optB88-vdW//rev-vdW-DF2 gives the Rh(acac)(CO)2 adsorbate on rhodium (211) with an Al precoverage of 5.6 per nm² (1.78 nm² cell, acac: acetylacetonate) (remark: the same calculation in rev-vdW-DF2 missed its lab check on clean surfaces; it may split as it lands) an adsorption energy ΔE_ads (exothermic negative) of -5.54 eV.
rev-vdW-DF2 predicts that cyclo[CH2CH2CH2CH2CH2] adsorbate on the Sc/Si-terminated (010) surface of ScSi (axis setting c < a < b) (remark: this method missed its lab check) has an adsorption energy ΔE_ads (exothermic negative) of -0.57 eV and a formation energy (reference species: CH4(g), H2(g)) of 2.89 eV.
RPBE-D3//r²SCAN+rVV10 predicts that ZrCl4/GaN(10-10)-(NH2,H) with one NH2 on every top Ga and one H on every top N (undissociated, 1.01 molecules/nm²) (remark: not checked against measurements) has an adsorbate binding energy E_b (more negative = stronger binding) of -2.14 eV.
RPBE//rev-vdW-DF2 gives AlCl3 adsorbed on Al-terminated RuAl(100) precovered with 1.9 chd per nm² (1.61 nm² cell, chd: 1,3-cyclohexadiene) (remark: the same calculation in rev-vdW-DF2 missed its lab check on clean surfaces) an adsorption energy ΔE_ads (exothermic negative) of -1.40 eV.
r²SCAN+rVV10//rev-vdW-DF2 predicts that Si3H8/Si-terminated Mo3Si(110) with an Br precoverage of 7.4 nm⁻² (supercell area of 1.35 nm²) (remark: the same calculation in rev-vdW-DF2 missed its lab check on clean surfaces; it may split as it lands) has an adsorption energy ΔE_ads (exothermic negative) of -0.40 eV.
rev-vdW-DF2//r²SCAN+rVV10 predicts that aniline adsorbed on hydroxylated monoclinic ZrO2(001), with 7.5 bridging OH per nm² (undissociated, 0.93 molecules/nm²) (remark: not checked against measurements) has an adsorbate binding energy E_b (more negative = stronger binding) of -1.06 eV.
r²SCAN+rVV10//rev-vdW-DF2 gives RuO4 on Ru/Si-terminated RuSi(110) (CsCl type) with 14.4 Si/nm² precoverage (supercell area of 0.97 nm²) (remark: the same calculation in rev-vdW-DF2 missed its lab check on clean surfaces; the surface itself rearranges; the layer rearranges into a higher form than its reference, and a lower one may exist; it may split as it lands) an adsorption energy ΔE_ads (exothermic negative) of -9.18 eV and a shift in adsorption energy vs. the clean surface (positive if weaker) of -3.74 eV.
optB88-vdW//rev-vdW-DF2 gives H2 adsorbed on Al/Ir-terminated IrAl(110) precovered with 7.8 Cl per nm² (1.02 nm² cell) (remark: the same calculation in rev-vdW-DF2 missed its lab check on clean surfaces) an adsorption energy ΔE_ads (exothermic negative) of -0.07 eV.